First-principles data

| compound | space group | system | method | result |
|---|---|---|---|---|
| HfNbCoSi2 | C2/m, No. 12 | - | HSE | near-Fermi-level density of states (DOS, window half-width ≈ 0.4 eV) 0.379 states/eV per atom |
| β-cristobalite SiO2 | I-42d, No. 122 | Zn atom occupying a Si lattice site, 1 in every 8 substituted | HLE16 | net spin magnetic moment per cell 2 μ_B; largest atomic spin magnetic moment 0.421 μ_B |
| Cd5ZnS2Se4 | P31m, No. 157 | - | r2SCAN-L | direction-averaged hole mass mh (harmonic mean) 0.315 mₑ |
| B4C2SeS | I-4, No. 82 | - | GGA-PBEsol | strong-absorption edge at α = 10 × 10⁴ cm⁻¹ 3.914 eV; optical reflectance for 589 nm light 26.37 %; RI at 589 nm 3.111; extinction coefficient k at 589 nm 0.011; RI at 193 nm 3.726; extinction coefficient k at 193 nm 2.667 |
| LiCaSb | Pnma, No. 62 | (001) slab, film thickness 8.2 Å | WC | E_vac − E_VBM 2.6 eV |
| Fe4Co4Ni5 | I4/m, No. 87 | - | MEAM (force field) | volume 11 Å³/atom |
| CaBi2F8 | I4/mmm, No. 139 | - | HSE | electron band mass 0.53 mₑ |
| Co4Cu | I4/m, No. 87 | (110) slab, film thickness 11.7 Å | GGA-PBEsol | theoretical VBM–CBM gap 0.0 eV |